DFT results

Q³ α-cristobalite SiO2(101) surface (4.9 SiOH nm⁻²), band of the Hf-O stretch of OH bonded to Hf and Zr (one mode per cell) at the reacting site after the step Zr-O-H* + HfCl4 → Zr-O-HfCl3* + HCl (earlier: ZrCl4 binds at O-H and loses Cl as HCl, then H2O replaces the grafted group's Cl with OH, releasing HCl (three times)), 1.6 nm² surface cell by r2SCAN+rVV10 (remark: such values missed their lab check in r2SCAN+rVV10; the product may have lower forms; less sure, as it couples to atoms that were held) → ω_harm 396 cm^-1, harmonic vibrational frequency upon H-to-D isotopic substitution 373 cm^-1